First-principles data

Within r2SCAN, ordered MnAs0.5P0.5 in Pmmn is found to have a resistivity times mean free path along worst axis of 36.9 ×10⁻¹⁶ Ω m².
Within r2SCAN, Ta3MnAl2C in Fd-3m is found to have a net magnetic moment of 0.32 μB/atom.